Simulation summary

Calculations on MoOCl4 adsorbed on a full inhibitor layer of butylphosphonic acid (bound by BuPO3H2 + OH* → PC4H10O3* + H2O; 5.4 per nm²) on a-Al2O3 (7.2 OH/nm²) (1.11 nm² periodic slab model) with r2SCAN+rVV10 (remark: one patch of a glass that a learned potential made; the reference layer relaxed to a lower form; the slab has a lower form) yield a shortest distance from the molecule's Cl to an inhibitor's H of 2.81 Å, a height of the precursor's Mo above the undisturbed layer's top heavy atom of -0.4 Å and a net Bader charge of the adsorbed molecule of -0.02 e.